First-principles data

| Crystal | System | Functional | Remark | Binding energy to the surface (negative if bound) [eV] |
|---|---|---|---|---|
| CH$_{4}$ on clean amorphous InGaZnO$_{4}$ | non-dissociative adsorption, θ = 0.86 nm⁻² | rev-vdW-DF2//r2SCAN+rVV10 | not checked against measurements; one small patch, and a learned potential made the glass | -0.28 |